Simulation summary

mBJ predicts that KTl2AlF6 (Fm-3m, No. 225) has a computed mBJ band gap indirectness (E_dir − Eg) of 0.00 eV.
mBJ gives RbNaLu2O4 (R-3m, No. 166) a computed mBJ band gap indirectness (E_dir − Eg) of 0.29 eV.